DFT results

Compound	System	Method	Mean length of the Al atom's bonds to the host (in the top atomic layer) [Å]	Mean length of the Al atom's bonds to the host (in the second atomic layer) [Å]	Mean length of the Al atom's bonds to the host (in the third atomic layer (between the dimer rows)) [Å]	Mean length of the Al atom's bonds to the host (in the third atomic layer (under a dimer row)) [Å]	Mean length of the Al atom's bonds to the host (in the fourth atomic layer (between the dimer rows)) [Å]	Mean length of the Al atom's bonds to the host (in the fourth atomic layer (under a dimer row)) [Å]
bare Si(001)(2×1) in a four-dimer periodic model	neutral Al atom on Si's site, 1.18 nm² cell	r2SCAN+rVV10	2.41	2.45	2.44	2.66	2.44	2.46